Computed values

Crystal  System  Theory  Remark  Result
α-cristobalite SiO2 (101) with 4.9 Q3 silanols/nm², after 2.5 HCl/nm² was added  one impact of a neutral 25 eV Ar atom, incident along the normal, on a line that passes 1.64 Å from O 0.3 Å below the top and 1.97 Å from H at the top, slab at 0 K, at the moment of the greatest force on the projectile  r²SCAN+rVV10 on r²SCAN geometries  not checked against measurements; one trajectory, not a mean  potential energy change ΔE_pot from the resting slab and far-off projectile 13.35 eV
rearranged form of bare monoclinic HfO2(001), then modified (O replaced by S: 8.5 per nm²)  recoil ejection of HfS from the surface, kick along the outward normal to the group HfS as a whole with ligands that it shared with its neighbours, which has 2 Hf-O, 3 Hf-S and 1 S-Hf bonds to the surface and whose Hf lies 1.38 Å below the highest atom, 1.06 nm² cell at 0 K, one trajectory after a recoil of 15.58 eV  r²SCAN molecular dynamics  -  increase in potential energy at t = 127.84 fs 9.51 eV; increase in potential energy at t = 154.84 fs 10.67 eV; increase in potential energy at t = 196.84 fs 11.46 eV; increase in potential energy at t = 238.84 fs 10.79 eV; increase in potential energy at t = 289.84 fs 10.94 eV